- ZrO2 (P42/nmc), (100) surface, 3.6 Å film: vdW-DF-cx (remark: doubtful: it includes the strain energy of another functional's geometry) surface energy 1.15 J/m2; vs lab value: ZrO2 (tetragonal, P42/nmc): mean surface energy = 0.9 J/m² (nanostructure, surface enthalpy, nanocrystalline samples, area from XRD crystallite size, oxide melt solution calorimetry)
- orthorhombic indium monosulfide (010) surface (Pnnm), t_film = 5.3 Å: DFT (LDA) (remark: doubtful: it includes the strain energy of another functional's geometry) surface energy 0.72 J/m2
- Co3Fe (Pm-3m), (111) surface, 6.0 Å film: DFT-PBEsol surface energy 2.54 J/m2
- LaSbOSe2 (P4/nmm), (100) surface, 8.1 Å film: DFT-PBE surface energy 0.35 J/m2